When Zr3CrMn8 [P1] is calculated with DFT-r2SCAN, the enthalpy of formation is -0.05 eV per atom.